| Compound | Space group | Theory | Interband ε2 averaged over 800–2500 nm |
|---|---|---|---|
| Hf3Ir5B2 | P4/mbm | r²SCAN | 6.9 |
| Ca2ScPt3Ge4 | No. 115 | r²SCAN | 29 |